SnGe2Si5 (space group P1), phosphorus-for-silicon substitution (PSi) (site 4 of 5), 1 in 30; r2SCAN meta-GGA; lattice parameter a: 3.971 Å; lattice parameter b: 6.902 Å; unit-cell parameter c: 6.909 Å; average of the 4 shortest interatomic distances from the doping site: 2.429 Å; ΔV/V (per-atom volumes): -0.441 %
Ir4CuAl5 (space group P4/mmm); r2SCAN meta-GGA; lattice parameter a: 2.979 Å; unit-cell parameter c: 15.00 Å; theoretical density: 12.07 g/cm³; avg. NN distance r_NN: 2.582 Å; minimum interatomic distance: 2.562 Å
V5Cr(100) surface (space group Cmmm), 8.3 Å film; HSE06 hybrid DFT; DOS within ~0.2 eV of E_F: 0.861 states/eV per atom
Zn2SeTe(010) surface (space group Cm), 8.3 Å film; r2SCAN meta-GGA; valence band maximum below the vacuum level: 5.7 eV
Ga3AlP2As2 (space group Cmm2), neutral antisite aluminum on the arsenic sublattice (AlAs), 32-atom cell; HSE06 hybrid DFT (remark: doubtful: the moment doesn't fit the electron count, so bands are partly filled on this k-mesh); calculated largest E_g near the Fermi energy: 0.514 eV; calculated occupied-unoccupied gap: 0.000 eV; total magnetization of the cell: 0.500 μ_B; maximum spin magnetic moment on a single atom: 0.083 μ_B
LiInI4O12, tin-for-iodine substitution (SnI) (site 2 of 2) in a sheet, 1 in 8; r²SCAN+D3(BJ)-ATM; total magnetization of the cell: 1 μ_B; maximum spin magnetic moment on a single atom: 0.803 μ_B
TiVN2 (space group P4/mmm); SevenNet-l3i5 (machine-learned potential); compression modulus: 274 GPa
HfPt6Ag (space group P4/mmm), neutral Ag-on-Hf antisite, 32-atom cell, from the pure elements; GGA-PBEsol; ΔE_f: 4.8 eV
In2Al3P2As3 (space group C2); GGA-PBEsol; compression modulus: 71 GPa
NbCl3Br (space group C2/m), neutral Br interstitial, 30-atom cell; r²SCAN+rVV10; total magnetization of the cell: 1 μ_B; maximum spin magnetic moment on a single atom: 0.385 μ_B
W2IrRh (space group I4/mmm); DFT-LDA; DOS within ~0.2 eV of E_F: 0.457 states/eV per atom; Fermi velocity averaged over the Fermi surface: 7.287 10⁵ m/s
H-type lanthanum pyrosilicate, neutral missing silicon atom (VSi) (site 1 of 4), 44-atom cell, from the pure elements; HSE06 hybrid DFT (remark: doubtful: it includes the strain energy of another functional's geometry); ΔE_f: 12.1 eV
CaHgO2 (space group P63/mmc), (11-20) surface, 5.3 Å film; MACE-MPA-0 (machine-learned potential); surface energy per unit area: 0.6 J/m²
Pd5Te2 (space group C2/m); GGA-PBEsol; calculated band gap E_g: 0.0 eV
AlGa3S6 (space group Cm); r2SCAN meta-GGA; Ga–neighbour distance averaged over the 4 closest atoms: 2.298 Å; Al–neighbour distance averaged over the 4 closest atoms: 2.271 Å
MgYCo2Cu2 (space group Imm2); GGA-PBEsol; formation energy from the elements: -0.2 eV atom⁻¹
AuAsTe(100) surface (space group C2/m), 5.9 Å film; r²SCAN+rVV10 (remark: doubtful: it includes the strain energy of another functional's geometry); surface energy per unit area: 0.4 J/m²
Ti2Co3Al2 (space group R3m), (11-20) surface, 6.9 Å film; GGA-PBEsol (remark: doubtful: the cells may differ in a second way, such as a distortion that only some of them made, so their differences needn't come from the stated change); vacuum work function: 3.7 eV
Hf2ZrSn2S10 (space group Cm), 2D sheet, 1 layer; rVV10; directionally averaged hole effective mass (harmonic mean): 0.387 m0
Cs2BaCdHgS4 (space group Cm); AM05 (remark: doubtful: it includes the strain energy of another functional's geometry); mixing energy relative to Cs2BaCd2S4 and Cs2BaHg2S4 in the C2/m structure: -0.550 meV atom⁻¹
NbMo11Al4 (space group Amm2), gallium-for-aluminum substitution (GaAl) (next to 11 Mo and 1 Nb), 1 in 8; HSE06 hybrid DFT; energy of substitution: 0.2 eV
CdHgTe2 (space group P2_1/c), 2D sheet, 2 layers; DFT-LDA; directionally averaged hole effective mass (harmonic mean): 0.292 m0
Au3Cu(11-20) surface (space group R-3m), 8.5 Å film; DFT-LDA; vacuum work function: 5.0 eV
Ti4Co3Pd (space group R-3m); GGA-PBEsol; v_t (polycrystal): 1.911 km s⁻¹; θ_D from the mean sound velocity: 272.3 K
ZrW6B7 (space group P-1), close pair; HSE06 hybrid DFT; DOS within ~0.4 eV of E_F: 0.298 states/eV per atom
Hf2Zn2Ga (space group Cmmm), (100) surface, 10.5 Å film; optB88-vdW (remark: doubtful: it includes the strain energy of another functional's geometry); surface energy per unit area: 1.9 J/m²
Al6P4AsSb (space group Pm), neutral P vacancy (site 2 of 4), 48-atom cell, from the pure elements; GGA-PBEsol; ΔE_f: 4.1 eV
Hf2TiSnS8 (space group P2/m); r²SCAN+D3(BJ); formation energy from the elements: -1.5 eV atom⁻¹
Ni4AgS8(001) surface (space group F-43m), 4.8 Å film; MS-B86bl; DOS within ~0.2 eV of E_F: 0.462 states/eV per atom
MgCdTe2 (space group C2/m), neutral Cd-on-Te antisite (next to 4 Cd and 2 Mg), 48-atom cell; r2SCAN meta-GGA; DOS within ~0.4 eV of E_F: 0.103 states/eV per atom
HfZrSbAs (space group P6_3mc), tantalum-for-zirconium substitution (TaZr), 1 in 8; mBEEF (remark: doubtful: it includes the strain energy of another functional's geometry); energy of substitution: 2.1 eV
gallium monoarsenide (GaAs) (space group P4_2/mnm); HISS; calculated largest E_g near the Fermi energy: 1.601 eV; calculated occupied-unoccupied gap: 1.601 eV; vs lab value: GaAs (phase not stated): band gap 1.4 eV (cesiated surface)